First-principles data

According to BLYP, Sb substituting for Sn in Pd6SnBi2 (Cm) (1 in 4) (remark: doubtful: it includes the strain energy of another functional's geometry) has a substitution energy of 0.4 eV. At the HSEsol level, the (110) surface of ScSeS (C2/m) (14.5 Å film) shows an ionisation energy of 4.7 eV. At the DFT (r2SCAN) level, ordered Si0.75Ge0.25C (Cm, No. 8) shows a V/N of 11 A^3/atom. At the DFT (PBEsol) level, Te-site P (P(Te)) (next to 3 Ag and 3 Sb) in Ag4GeSb3Te8 (R-3m, No. 166) (1 in every 16 substituted) shows a density of electronic states g(E) within roughly 0.4 eV on either side of the Fermi level of 0.333 states/eV per atom. According to rVV10, TaSnSe4 (C2/m, No. 12) has a density of electronic states g(E) within roughly 0.2 eV on either side of the Fermi level of 0.408 states/eV per atom, a Hill shear modulus of 20.19 GPa, a Young's modulus (Voigt–Reuss–Hill average) of 50.94 GPa and a polycrystalline Poisson's ratio ν (Hill average) of 0.262. At the PET-MAD-S 1.6 (machine-learned potential) level, a neutral As interstitial in YPtAs (P63/mmc) (36-atom cell, from the pure elements) shows an E_f of 1.4 eV. At the DFT (r2SCAN) level, La2NbIr4Ge3 (P-4m2, No. 115) shows a length of lattice vector a of 4.235 Å and a unit-cell edge length c of 10.63 Å. At the AK13 level, I-site Se (Se(I)) in rock-salt LiI (1 in every 27 substituted) shows a total spin moment per cell of 1.001 Bohr magnetons and a highest spin moment of any atom of 0.370 Bohr magnetons. At the rVV10 level, C substituting for N in r-BN (R3m) (1 in 32) shows a substitution energy of 4.0 eV. According to OFR2, InNbO4 (P2/c, No. 13) has a calculated widest band gap in the vicinity of the Fermi level of 3.315 eV and a calculated electronic gap between occupied and empty levels of 3.315 eV. At the EAM (force field) level, the (101) surface of Ti4Fe (I4/m, No. 87) (slab thickness = 11.0 Å) shows a surface energy of 1.8 J/m2. According to DFT (r2SCAN), a neutral Ni-on-Hf antisite in Hf3Rh3Ni2B (P-62m) (27-atom cell) has a density of electronic states g(E) within roughly 0.4 eV on either side of the Fermi level of 0.466 states/eV per atom. According to DFT-LDA, a neutral Sn antisite on the Ga site (Sn(Ga)) in La5Ga2Sn (I4/mcm, No. 140) (32 atoms/cell) has a density of electronic states g(E) within roughly 0.4 eV on either side of the Fermi level of 1.143 states/eV per atom. According to hybrid DFT (HSE06), the (10-10) surface of Zr6RuIn (R-3, No. 148) (slab thickness = 9.3 Å) has a calculated band-gap energy of 0.0 eV. At the TASK level, Ag-site Ti (Ti(Ag)) in orthorhombic AgCNS (1 in every 8 substituted) shows a total spin moment per cell of 1 Bohr magnetons and a highest spin moment of any atom of 1.348 Bohr magnetons. According to optB88-vdW, Cd4HgS4Se (Cm, No. 8) has a calculated widest band gap in the vicinity of the Fermi level of 0.303 eV and a calculated electronic gap between occupied and empty levels of 0.303 eV.